AuGeAs2Te5 [P2/m] | HSE06 hybrid DFT | calculated least direct gap: 0.66 eV
W2BaTeO9 [#4] | HSE06 hybrid DFT | calculated least direct gap: 4.76 eV | calculated band gap with spin-orbit coupling: 4.55 eV
AlGePo [#166] | HSE06 hybrid DFT | calculated least direct gap: 0.62 eV
β-AlNaO2 | HSE06 hybrid DFT | calculated least direct gap: 5.74 eV
CuMnLi3As2 [#25] | HSE06 hybrid DFT | calculated least direct gap: 1.83 eV
Mg2Li2Ge2Te5 [#164] | HSE06 hybrid DFT | calculated least direct gap: 1.47 eV | calculated band gap with spin-orbit coupling: 1.13 eV
GaBrCl [#12] | HSE06 hybrid DFT | calculated least direct gap: 4.04 eV
ZrLi2F6 [#15] | HSE06 hybrid DFT | calculated least direct gap: 8.58 eV
AlLiS2 [#92] | HSE06 hybrid DFT | calculated least direct gap: 4.99 eV
SnNaN [#186] | HSE06 hybrid DFT | calculated least direct gap: 2.10 eV
PbTeO3 [P41] | HSE06 hybrid DFT | calculated least direct gap: 4.14 eV
KNaI2O6 [#146] | HSE06 hybrid DFT | calculated least direct gap: 4.22 eV